compound & symmetry & system & method & remark & result \\
\hline
perovskite SrTiO3 with 1 Ga for Ti and 1 interstitial H in 8 formula units & - & lowest arrangement found, stress-free, space group P1, pseudocubic axes a ≤ b ≤ c & PBEsol & not checked against measurements; functionals disagree on whether it's polar; the cell is polar, so this may be a frozen ferroelectric's response; omits the quantum motion that keeps real SrTiO3 non-polar; includes local shifts around the defects & ionic polarization calculated from formal charges 12.0 μC cm⁻² \\
180° polarization domain wall on (11$\bar{2}$0) in wurtzite-structure Al$_{0.583}$Mg$_{0.208}$Hf$_{0.208}$N & - & {11-20} inversion domain boundary, 240 sites, one random draw of the alloy disorder & LDA on r²SCAN+rVV10 geometries & not checked against measurements & wall energy 228 mJ/m²; average Peierls-type barrier for one-step motion of a flat domain wall 153 mJ/m² \\
a-In-Zn-O (cation ratio In:Zn = 5:1) & - & Zn atom (bonded to 5 O at 2.03 to 2.16 Å), quenched structure 2, no defects & r²SCAN with semicore states & such values missed their lab check; a learned potential made the glass & ⁶⁷Zn quadrupole coupling constant (C_Q) 23.7 MHz \\
Pd adatom on free-standing O-doped 1H-TaS$_{2}$ monolayer (one upper-face S replaced by O) & - & - & r²SCAN+rVV10 on rev-vdW-DF2 geometries & this method missed its lab check; noisy, as this method makes the sheet falsely magnetic & E$_{bind}$ at the most favourable binding site, free-atom reference, positive when bound 3.25 eV; transition-state energy for penetration relative to the free atom -0.36 eV; energy of the lowest-energy site referenced to the adatom on the pristine sheet -0.11 eV; E$_{TS}$ for penetration vs. adatom on the pristine sheet 2.78 eV \\
polar orthorhombic HfO$_{2}$ (space group 29) with cation-site Ga at 18.8% and compensating O vacancies on 4.69% of the O sublattice & - & fully relaxed, single Hf$_{26}$Ga$_{6}$O$_{61}$ SQS & LDA & not checked against measurements & B$_{H}$ 189 GPa; Hill average of the shear modulus, μ$_{H}$ 85 GPa \\
the gas-phase dissociative ionization e⁻ + SnMe2(OH) → SnMe(OH)⁺ + CH3 + 2 e⁻ & - & - & CCSD(T)//ωB97X-D3(BJ) & not checked against measurements & thermochemical threshold E$_{th}$(0 K) 9.53 eV \\
amorphous SiO$_{2}$ with Si-bound CH$_{3}$ groups at an areal density of 4.1 nm⁻² & - & reaction aniline → NHPh* + H* (by N-H scission, opening one of the surface's Si-O bonds), surface cell area 1.45 nm² & ωB97M-V//r²SCAN+rVV10 & not checked against measurements; may include the release of crowding strain; one patch of a glass that a learned potential made; the slab may have a lower form & reaction energy from the separated reactants to the adsorbed products -0.50 eV \\
dissociative ionization of gaseous CHClI into CClI + H⁺ + 2 e⁻ by electron impact & - & - & PBE0-D3(BJ)//ωB97X-D3(BJ) & not checked against measurements & thermochemical threshold E$_{th}$(0 K) 17.51 eV \\
a-In-Ga-O (cation ratio In:Ga = 1:1) & - & In atom (bonded to 5 O at 2.09 to 2.17 Å), quenched structure 1, no defects & r²SCAN with semicore states & such values missed their lab check, which had only other elements; a learned potential made the glass & nuclear quadrupole interaction constant C_Q(¹¹⁵In) 300 MHz \\
diffusion of the Ni vacancy along the coincidence interface of Si-terminated NiSi2(111) with Ti-terminated TiN(111) & - & 7:12 supercell match, relative rotation 10.9°, with the strain (-2.8% and -2.8%) applied to TiN & RPBE & the same calculation in r2SCAN missed its lab check; an idealized interface & point-defect segregation energy from bulk NiSi$_{2}$ (negative if exothermic) -0.34 eV \\
amorphous Si$_{3}$N$_{4}$ with surface densities of 4.3 NH$_{2}$ and 4.3 NH per nm² & - & reaction Ru(tmm)(CO)3 → Ru(tmm)(CO)2* + CO (Ru(tmm)(CO)3 = tricarbonyl(trimethylenemethane)ruthenium) at a full inhibitor layer of 2,2,6,6-tetramethyl-3,5-heptanedione (enol) (bound by Hthd + NH2* → C11H19O2* + NH3; 1.7 per nm²), surface cell area 1.16 nm² & optB88-vdW//r²SCAN+rVV10 & not checked against measurements; from a constrained structure, not a true saddle; its edge-sharing tetrahedra may be unusually reactive; one patch of a glass that a learned potential made; the slab has a lower form & ΔE‡ relative to the separated reactants 4.53 eV; activation barrier from the adsorbed state 5.21 eV; ΔE$_{TS}$, inhibited minus uninhibited surface, each at its best site 3.82 eV \\
adsorbed H$_{2}$O on the Ru/Si-terminated (110) surface of CsCl-type RuSi & - & - & detailed balance with unit sticking on rev-vdW-DF2 & this method missed its lab check on binding energies & log10 k$_{des}$(200 °C) in s⁻¹ 10.8; log10 k$_{des}$(300 °C) in s⁻¹ 11.4; log10 k$_{des}$(400 °C) in s⁻¹ 11.8 \\
the reaction Ta(C2H5)Cl4* + H* → TaCl4* + C2H6* on Al-terminated Al3Ta(110) & - & - & r²SCAN+rVV10//rev-vdW-DF2 & the same calculation in rev-vdW-DF2 missed its lab check; a lower minimum lies just before the saddle & energy barrier measured from the isolated adsorbed reactants 0.37 eV \\
rutile SnO2 & P42/mnm & Ta on Sn's site next to Zn on Sn's site, charge -1 & r2SCAN & - & 2-atom average of the O net atomic charge (Bader) at 1.4 Å from the defect center -1.21 e; 2-atom average of the O net atomic charge (Bader) at 2.5 Å from the defect center -1.26 e; 2-atom average of the O net atomic charge (Bader) at 2.6 Å from the defect center -1.28 e; 2-atom average of the O net atomic charge (Bader) at 3.4 Å from the defect center -1.29 e; 2-atom average of the O net atomic charge (Bader) at 3.5 Å from the defect center -1.30 e; 2-atom average of the O net atomic charge (Bader) at 3.9 Å from the defect center -1.29 e \\
a-Si$_{2}$N$_{2}$O (NH$_{2}$: 1.7 nm⁻², OH: 3.4 nm⁻², NH: 3.4 nm⁻²) & - & reaction O-H* + SiH3Me → O-SiH2Me* + H2 (SiH3Me = methylsilane), surface cell area 1.18 nm² & r²SCAN+rVV10 & its edge-sharing tetrahedra may be unusually reactive; one patch of a glass that a learned potential made; the slab has a lower form & r(Si–O) for the bond formed, product structure 1.64 Å \\
(010)-oriented monoclinic ZrO$_{2}$ between two (001)-oriented TiN electrodes with O added at an areal density of 5.5 nm⁻² & - & O atom (bonded to 1 Ti at 1.98 Å and 2 Zr at 2.04 to 2.17 Å; 2.5 Å from the defect's centre; 1.9 Å into the monoclinic ZrO2(010) from the electrode's outer plane) at an O vacancy (2.0 Å into the monoclinic ZrO2(010) from the electrode's outer plane) in a stack & r²SCAN ΔSCF & atoms' shifts narrowly missed their lab check; one small model of the interface; includes a wider rearrangement of the stack; atoms move off their sites; the defect has rebonded away from its first site & defect-induced shift in the O 1s binding energy of the same atom 0.52 eV \\